Calculated properties

With r²SCAN+rVV10, we obtain for a NaCl(110) [Fm$\bar{3}$m]/CoAl$_2$O$_4$(110) [Fd$\bar{3}$m] junction, coincidence cell 2 a work of separation per unit area of 0.745 J/m², a shortest distance across the interface of 2.09 Å and an interfacial dipole energy of -2.11 eV.